orthorhombic MgSiN$_{2}$ (010)/tetragonal CuInSe$_{2}$ (101) | r2SCAN+rVV10 | interfacial work of separation 0.96 J m⁻² | shortest interatomic distance across the interface 1.85 Å | interface dipole potential -0.62 eV
rhombohedral ZnTiO$_{3}$ (0001)/trigonal CaCd$_{2}$As$_{2}$ (0001) | r2SCAN+rVV10 | interfacial work of separation 1.07 J m⁻² | shortest interatomic distance across the interface 2.42 Å | interface dipole potential 0.24 eV
tetragonal TiAlN$_{2}$ (001) [rock salt (100)]/cubic InAs (110) | r2SCAN+rVV10 (remark: this method failed a lab check: work of separation) | interfacial work of separation 1.19 J m⁻²
C2/c Bi2Ti4O11(201) on P-3m1 SnSe2(0001) | r2SCAN+rVV10 | interfacial work of separation 0.32 J m⁻² | shortest interatomic distance across the interface 2.93 Å | interface dipole potential 0.32 eV
tetragonal Pd$_{4}$Se (001)/hexagonal TaSi$_{2}$ (10$\bar{1}$1) | r2SCAN+rVV10 | interfacial work of separation 4.32 J m⁻² | shortest interatomic distance across the interface 2.25 Å | CPD -0.30 eV
orthorhombic GeS (100)/rhombohedral InGaZnO$_{4}$ (11$\bar{2}$0) | r2SCAN+rVV10 | interfacial work of separation 0.69 J m⁻² | shortest interatomic distance across the interface 1.92 Å | interface dipole potential 0.09 eV
cubic GaAs (110)/hexagonal WS$_{2}$ (0001) | r2SCAN+rVV10 | interfacial work of separation 0.25 J m⁻² | shortest interatomic distance across the interface 3.38 Å | interface dipole potential -0.05 eV
P-4m2 InGaP2(001) [zincblende (100)] on Fm-3m MgS(100) | r2SCAN+rVV10 | interfacial work of separation 0.42 J m⁻² | shortest interatomic distance across the interface 2.45 Å | interface dipole potential 1.20 eV
tetragonal FeF$_{2}$ (001)/cubic TbNiSb (100) | r2SCAN+rVV10 | interfacial work of separation 1.81 J m⁻² | shortest interatomic distance across the interface 2.33 Å | interface dipole potential -0.31 eV
CuPd (110)/CaCO$_{3}$ (10$\bar{1}$4) | r2SCAN+rVV10 (remark: this method failed a lab check: a work of adhesion's change between two substrates) | interfacial work of separation 0.72 J m⁻² | W$_{adh}$ (upper limit 2 × metal surface energy) 0.72 J m⁻² | wetting angle 129 °
trigonal SnS$_{2}$ (0001)/rhombohedral Bi$_{2}$Te$_{2}$Se (0001) | r2SCAN+rVV10 | interfacial work of separation 0.22 J m⁻² | shortest interatomic distance across the interface 3.58 Å | interface dipole potential 0.17 eV
cubic Ca$_{3}$SnO (100)/tetragonal NiF$_{2}$ (100) | r2SCAN+rVV10 | interfacial work of separation 1.28 J m⁻² | shortest interatomic distance across the interface 2.14 Å | interface dipole potential -3.22 eV
hexagonal close-packed Os (0001)/tetragonal TaTe$_{4}$ (100) | r2SCAN+rVV10 | interfacial work of separation 1.49 J m⁻² | shortest interatomic distance across the interface 2.60 Å | CPD 0.65 eV
Ni (001)/diamond-structured C (110) | r2SCAN+rVV10 (remark: this method failed its lab check) | interfacial work of separation 5.17 J m⁻² | W$_{adh}$ (upper limit 2 × metal surface energy) 5.17 J m⁻² | wetting angle 39 ° [experiment: Ni on C (graphite): work of adhesion 2.985 J/m² (1773 K, liquid metal, not carbon-saturated, wetting angle)]
orthorhombic WTe$_{2}$ (001)/orthorhombic BaCO$_{3}$ (001) | r2SCAN+rVV10 (remark: this method failed a lab check: work of separation) | interfacial work of separation 0.32 J m⁻²
Ni(001) on ZrO2(−111) (baddeleyite structure) | r2SCAN+rVV10 (remark: this method failed a lab check: a work of adhesion's change between two substrates) | interfacial work of separation 1.63 J m⁻² | W$_{adh}$ (upper limit 2 × metal surface energy) 1.63 J m⁻² | wetting angle 116 ° [experiment: Ni on ZrO2: work of adhesion 0.9 J/m² (liquid metal)]
Fm-3m Cs2ZrCl6(110) on P21/m ZrS3(001) | r2SCAN+rVV10 | interfacial work of separation 0.16 J m⁻² | shortest interatomic distance across the interface 3.57 Å | interface dipole potential 0.04 eV
In (101)/VB (111) | r2SCAN+rVV10 | interfacial work of separation 2.08 J m⁻² | W$_{adh}$ (upper limit 2 × metal surface energy) 1.03 J m⁻² | wetting angle 0 ° | film–substrate separation 2.02 Å
Pb (001)/Ta-terminated ε-TaN-structured TaN (0001) | r2SCAN+rVV10 | interfacial work of separation 2.97 J m⁻² | W$_{adh}$ (upper limit 2 × metal surface energy) 0.93 J m⁻² | wetting angle 0 ° | film–substrate separation 2.08 Å
Pm-3m FeCo(110) on Im-3m W(110) | r2SCAN+rVV10 | interfacial work of separation 5.43 J m⁻² | shortest interatomic distance across the interface 2.54 Å | CPD 0.18 eV
orthorhombic CaTiO$_{3}$ (001)/cubic Cu$_{3}$TaS$_{4}$ (110) | r2SCAN+rVV10 | interfacial work of separation 0.94 J m⁻² | shortest interatomic distance across the interface 1.90 Å | interface dipole potential -0.21 eV
Li (110)/TaC (110) | r2SCAN+rVV10 | interfacial work of separation 2.85 J m⁻² | W$_{adh}$ (upper limit 2 × metal surface energy) 1.10 J m⁻² | wetting angle 0 ° | film–substrate separation 1.78 Å
orthorhombic LaYO$_{3}$ (001)/cubic ZrO$_{2}$ (110) | r2SCAN+rVV10 | interfacial work of separation 2.50 J m⁻² | shortest interatomic distance across the interface 2.05 Å | interface dipole potential -1.23 eV
orthorhombic Bi$_{2}$O$_{2}$S (011)/tetragonal PbTiO$_{3}$ (100) | r2SCAN+rVV10 | interfacial work of separation 0.98 J m⁻² | shortest interatomic distance across the interface 1.89 Å | interface dipole potential -0.97 eV